Calculated properties

Within r²SCAN+D3(BJ)+SOC, Si substituting for Ga (site 1 of 3) in InGa3As3Sb (R3m) (1 in 12) is found to have an electronic density of states near the Fermi level (within about 0.4 eV) of 0.141 states/eV per atom.